DFT results

GGA-PBE run on Ti2BaCaO6 in Pmm2 finished: heat of formation = -3.09 eV per atom